First-principles data

According to DFT-r2SCAN, LaY$_{2}$Ni$_{9}$ (R-3m) has a field gradient Vzz (La) of 10.7 ×10²¹ V/m², a field gradient's asymmetry (La) of 0.00, a quadrupole coupling size (La) of 53.3 MHz, a highest NQR line (La) of 11.4 MHz, a field gradient Vzz (Y) of 1.36 ×10²¹ V/m² and a field gradient's asymmetry (Y) of 0.00.